First-principles data

Q: What does DFT-PBEsol give for the band of the Si-O stretch of OH bonded to Si (mixed with the Si-O stretch of O bonded to Hf and Si; the higher in wavenumber of 2 such; one mode per cell) at the reacting site after the step O-H* + O-HfCl3* → (O)2HfCl2* + HCl (earlier: HfCl4 binds at O-H and loses Cl as HCl) on a-SiO2 (4.1 OH/nm²) (in-plane cell area of 1.5 nm²) (remark: not checked against measurements; one small patch, and a learned potential made the glass; the product may have lower forms; rough, from few k-points)?
A: The sum of the two in-plane components of the infrared intensity per cell is 420 km/mol.